First-principles data

Compound  Space group  Case  Method  Remark  d_NN(Ca–O) at q = +1 [Å]  off-center distance of the Ca dopant, charge state +1 [Å]  d_NN(Ca–O) at q = 0 [Å]  off-center distance of the Ca dopant, charge state 0 [Å]
ferroelectric LiNbO3  R3c  Ca on Li's site  HSE  this charge state isn't settled  2.19  0.28  2.19  0.31